Computed values

ordered UGe1.5Si1.5 (#47); r2SCAN meta-GGA; net magnetization 0.0 μB per atom